Q: What does r²SCAN give for the (100) facet of BaAuSn (Imm2) (d_slab = 4.9 Å)?
A: The electron affinity is 2.59 eV.

Task: estimate the LDA result for the (100) facet of sodium aurate (Cmcm) (d_slab = 7.2 Å).
Answer: electron affinity 4.31 eV

Q: What does MGGAC give for the (11-20) facet of CsRbO (R3m) (d_slab = 8.2 Å)?
A: The electron affinity is 0.72 eV.

Q: What does PBEsol give for a two-dimensional crystal of PbSnTe2 (Amm2) (3-layer stack) (remark: doubtful)?
A: The electron affinity is 3.40 eV.